First-principles data

- Br₂Cl₃CsIPb₂Rb in Pmm2: MACE-MPA-0 (machine-learned potential) (remark: doubtful: the cell and its end members may not have kept one structure) energy of mixing from Cs2Pb2Cl3IBr2 and Rb2Pb2Cl3IBr2 in the Pmm2 structure 0.083 meV/atom